adsorbate-free Co(0001) surface, ordered monolayer of the carboxylic acid C7H6O2 (R-COOH → RCOO* + ½ H2, R = phenyl), Γ = 4.76 molecules nm⁻², 2/cell
functional: rev-vdW-DF2
remark: not checked against measurements; uncertain by about 0.2 μB
change in the ferromagnetic slab's spin moment on coating: 0.0 μB per molecule